Simulation summary

When MnLaNP (space group P4/nmm) is calculated with r2SCAN, the electronic density of states near the Fermi level (within about 0.4 eV) is 0.186 states/eV per atom, the electron spin polarization in an energy window around EF is 12.03 % and the largest local magnetic moment (spin contribution) is 1.969 μ_B.

We ran vdW-DF2 on Hf_Zr in Ga5IrZr (space group P4/mmm) (substitution level 1/4) and found that its electronic density of states near the Fermi level (within about 0.4 eV) is 0.381 states/eV per atom.

When Nb5Te4 (space group I4/m) is calculated with HISS, the electronic density of states near the Fermi level (within about 0.4 eV) is 0.440 states/eV per atom.

When V_O^{0} (site 1 of 2) in RuCaBa2O6 (space group I4/m) (supercell size: 30 atoms) is calculated with r2SCAN (remark: not the ground state), the electronic density of states near the Fermi level (within about 0.4 eV) is 0.430 states/eV per atom, the electron spin polarization in an energy window around EF is 36.83 %, the total spin moment ms of the cell is 5.562 μ_B and the largest local magnetic moment (spin contribution) is 1.891 μ_B.

When Cu_Sn^{0} in SnCu7 (space group Fm-3m) (supercell size: 32 atoms) is calculated with r²SCAN+SOC, the electronic density of states near the Fermi level (within about 0.4 eV) is 0.281 states/eV per atom.

When Mg_Fe in V2FeO4 (space group Fd-3m) (substitution level 1/4) is calculated with PBEsol, the electronic density of states near the Fermi level (within about 0.4 eV) is 0.756 states/eV per atom, the electron spin polarization in an energy window around EF is 80.07 %, the total spin moment ms of the cell is 3.551 μ_B and the largest local magnetic moment (spin contribution) is 3.118 μ_B.

We ran HSE06 on Ge_Sb^{0} in Sr5Ge2Sb (space group Fmmm) (supercell size: 32 atoms) and found that its electronic density of states near the Fermi level (within about 0.4 eV) is 0.240 states/eV per atom.

When BaYAgIn (space group Imm2) is calculated with PBEsol, the electronic density of states near the Fermi level (within about 0.4 eV) is 0.745 states/eV per atom.

When Ni_Al in Al3Pt2Y (space group P6/mmm) (substitution level 1/18) is calculated with r²SCAN+SOC, the electronic density of states near the Fermi level (within about 0.4 eV) is 0.402 states/eV per atom.

When Cl_P in ordered Hf0.5Zr0.5As0.5P0.5 (space group P63mc) (substitution level 1/8) is calculated with r²SCAN+SOC, the electronic density of states near the Fermi level (within about 0.4 eV) is 0.310 states/eV per atom.

When Ti_Al^{0} (next to 8 Mn and 6 Ti) in Al3Mn4Ti2 (space group P-3m1) (supercell size: 36 atoms) is calculated with PBEsol, the electronic density of states near the Fermi level (within about 0.4 eV) is 0.777 states/eV per atom, the electron spin polarization in an energy window around EF is -43.36 %, the total spin moment ms of the cell is 11 μ_B and the largest local magnetic moment (spin contribution) is 1.352 μ_B.

We ran HSE06 on a neutral Mo-on-Hf antisite in HfMoFe4 (space group F-43m) (24-atom cell) and found that its electronic density of states near the Fermi level (within about 0.4 eV) is 0.413 states/eV per atom, its electron spin polarization in an energy window around EF is 39.98 %, its total spin moment ms of the cell is 42.09 μ_B and its largest local magnetic moment (spin contribution) is 2.869 μ_B.